DFT results

[r²SCAN] triclinic ReAl8Be7Si8N24 (P1): crystal density = 3.85 g/cm^3, formation energy ΔEcp relative to the most competing phases = 156 meV per atom, cohesive energy = 5.75 eV per atom
[r²SCAN] rhombohedral Sr8Ca18HgO27 (strontium calcium mercury oxide) (R-3m): average volume per atom = 14.8 A^3/atom
[the study of adsorption in HSE06 (starting from r2SCAN+rVV10's structures)] anti-K2NiF4-type Ca4Sb2O (110), slab: large (remark: at this coverage): hybrid-DFT (HSE06) adsorption energy for *H = 0.70 eV
[HSE06] cubic BaF2 (Fm-3m): formation energy from the elements = -4.04 eV per atom [measured: formation enthalpy = -1200 kJ/mol (298 K)]
[the study of doping limits (r2SCAN+rVV10, against HSE06's band edges)] rhombohedral HoInTe2 (holmium indium telluride) (R-3m): n-type doping limit below the conduction band minimum = 0.77 eV, p-type dopability limit above the valence band edge = -1.01 eV, larger of the n-type and p-type doping limits = 0.77 eV
[r²SCAN] Sr2HgS3 (Fdd2): shear modulus μ = 21 GPa, Young modulus = 53 GPa
[the study of a defect (r2SCAN, against HSE06's band edges, with one trapped carrier's self-interaction removed)] tetragonal ordered Mg0.5Cd0.5SiAs2 (I-4), Rb atom occupying a Cd lattice site: defect formation energy (DFE) with EF at the center of the band gap, under defect-favoring growth conditions = 2.63 eV, defect formation energy E_f (most stable site, EF at mid-gap, growth conditions favoring the defect) = 2.63 eV
[r2SCAN+rVV10] A15 SnNb3 (100) (Pm-3n): γ_surf = 2.33 J/m²
[r2SCAN, against HSE06's band edges] orthorhombic Bi2ZrO5 (bismuth zirconium oxide) (Pnma), N atom occupying an O lattice site: position of the defect's donor level below E_CBM = 1.74 eV, acceptor level above the VBM = 0.67 eV, deepest defect energy level (above the VBM or below the CBM, whichever is closer) = 0.67 eV
[r²SCAN] tetragonal ordered Hf0.5Ti0.5O2 (P-421m): calculated energy gap = 2.72 eV [measured: Hf0.5Ti0.5O2 (orthorhombic, Pbcn): optical gap = 3.42 eV (nanostructure, nanocrystalline sputtered film, allowed indirect transition, optical transmission)]
[PBEsol] rhodarsenide (Rh2As): crystal density = 11.07 g/cm^3, formation energy ΔEcp relative to the most competing phases = 62 meV per atom, N(EF) = 0.70 per eV per atom
[r²SCAN] NaCuZrSe3 (Pnma): formation energy from the elements = -1.26 eV per atom
[r²SCAN] monoclinic ordered Cu2Hg0.6Zn0.4SnS4 (C2): magnetic moment = 0.00 Bohr magnetons per atom
[r²SCAN] rhombohedral Ga3Li2SbO8 (01-12) (R-3m): γ_surf = 1.17 J/m²
[r²SCAN] orthorhombic Sr8V6O19 (strontium vanadium oxide) (Pmmm): average volume per atom = 12.5 A^3/atom
[RPA, on RPBE's structures] tetragonal intermetallic Gd2RuCd (001) (P4/mmm), sites: 1: CO adsorption energy (RPA) = -2.07 eV